Computed values

At the DFT (r2SCAN) level, Zn3SSe2 [P3m1, #156] shows a density of 4.929 g/cm³, a mean distance to the nearest neighbour of 2.397 Å, a lattice constant a of 3.936 Å, a lattice constant c of 19.39 Å and a mean distance from the Zn site to its 4 nearest neighbours of 2.416 Å.